Simulation summary

With r2SCAN, we obtain for MnAl12(0 0 1) surface [No. 204] (7.4 Å film) a mean nearest-neighbor separation of 2.592 Å, a separation of the film's two opposite outermost atomic planes of 6.246 Å and a shortest nearest-neighbor distance of 2.516 Å.